| compound | system | method | remark | result |
|---|---|---|---|---|
| gaseous AsI2⁻ | singlet, anion of: arsenic diiodide | ωB97X-D3(BJ) | a ground state's spin is unsure | As-I distance (center to ligand) 2.582 Å; I-As-I angle 98 degrees |
| gaseous AsI | name: arsenic monoiodide | ωB97X-D3(BJ) | - | As-I distance 2.462 Å |